crystal; symmetry; system; theory; remark; enthalpy of formation [eV per atom]
Na2TlPSe4; I-42m; -; optPBE-vdW; -; -0.62
Sc6Ru3Pd2; Immm; -; DFT-LDA; doubtful: it includes the strain energy of another functional's geometry; -0.63
Co2Ag2Cu3; I4mm; -; DFT (PBEsol); -; 0.25
NbWTe4; -; two-dimensional structure; PET-OMat-S (machine-learned potential); -; -0.27